{"formula": "bare Au(111)", "case": "ordered monolayer of the thiol C11H25NS (R-SH → RS* + ½ H2, R = 11-aminoundecyl), 5.49 molecules per nm², 2 per cell", "xc": "rev-vdW-DF2", "remark": "not checked against measurements; without the herringbone reconstruction", "substrate workfunction (WF) before SAM deposition [eV]": 5.47}
{"formula": "clean Cu(100)", "case": "ordered monolayer of the amine C4H11N (R-NH2 → RNH2*, R = butyl), areal density 4.51 nm⁻², 2-molecule supercell", "xc": "BEEF-vdW on rev-vdW-DF2 geometries", "remark": "not checked against measurements", "substrate workfunction (WF) before SAM deposition [eV]": 4.73}
{"formula": "clean Mo(110)", "case": "ordered monolayer of the carboxylic acid C12H24O3 (R-COOH → RCOO* + ½ H2, R = 11-hydroxyundecyl), areal density 4.77 nm⁻², 1-molecule supercell", "xc": "BEEF-vdW on rev-vdW-DF2 geometries", "remark": "not checked against measurements", "substrate workfunction (WF) before SAM deposition [eV]": 4.79}
{"formula": "clean Ru(0001)", "case": "ordered monolayer of the alcohol C18H38O (R-OH → RO* + ½ H2, R = octadecyl), areal density 3.97 nm⁻², 1-molecule supercell", "xc": "optB88-vdW on rev-vdW-DF2 geometries", "remark": "not checked against measurements; noisy by about 0.05 eV", "substrate workfunction (WF) before SAM deposition [eV]": 5.32}